{"formula": "Y on a Hf site at the (110) twin boundary of monoclinic HfO₂", "case": "q = -1, 1 solute atom per 1.15 nm²", "xc": "PBEsol", "remark": "not checked against measurements; no finite-size charge correction", "impurity segregation energy at the most favourable site with respect to a substitutional lattice site in bulk HfO₂ (negative = exothermic) [eV]": -0.54}